1. TaSi2 [P6222], Hf on Ta's site, rich limits set by the pure elements or spontaneous vacancies, ignoring other compounds: DFT-r2SCAN (remark: not checked against measurements) solution energy of Hf under Ta-rich conditions, relative to bulk Hf -0.05 eV, solution energy of Hf under Si-rich conditions, relative to bulk Hf -1.43 eV
2. an O vacancy near the interface of HfO2 on GaAs(110), 4.2 Å into the amorphous HfO2 from interface 1, the upper (110) face of GaAs against HfO2, at a site bonded to 4 Hf: DFT-r2SCAN (remark: one site in one model; one charge is only metastable; includes a wider rearrangement of the stack; not converged with the cell's size; the same calculation in HSE06 missed its lab check) ε(+1/0) − E$_{VBM}$, GaAs -0.01 eV
3. wurtzite beryllium oxide, vacancy–lithium defect pair (V$_\text{O}$–Li$_\text{Be}$), ground-state configuration in each charge state: DFT-r2SCAN (remark: not checked against measurements) relaxation volume ΔV$_{rel}$ of the 0 charge state 4.1 Å³, strain derivative of the formation energy in charge state 0 under tensile biaxial strain in the (001) plane -101 meV/%, dE_f/dε for uniaxial stress ∥ [100] (ε > 0 in tension, q = 0, min. over orientations) -46 meV/%, strain sensitivity of the defect formation energy under [100] uniaxial tensile stress, signed maximum over orientations (q = 0) -34 meV/%
4. (010)-oriented β-Ga$_2$O$_3$ with a hydroxylated surface (terminal OH: 5.8 × 10¹⁴ cm⁻², bridging OH: 5.8 × 10¹⁴ cm⁻²), O atom (in C2H6GaO; bonded to H and Ga, and to Ga of the surface; accepting an H bond from O) of the adsorbed product of the step O-GaEt2* + H2O → O-GaEt(OH)* + C2H6 (earlier: GaEt3 binds at O-H and loses Et as C2H6), coverage = 0.73/nm2: r²SCAN+rVV10 (remark: the product may have lower forms) bond length d(O-H) 0.96 Å, bond length d(O-Ga) 1.92 Å, r(O_ads–Ga_surf) 2.09 Å, H-to-acceptor distance in the hydrogen bond received from oxygen 1.83 Å, height relative to the topmost heavy atom of the surface before adsorption -0.4 Å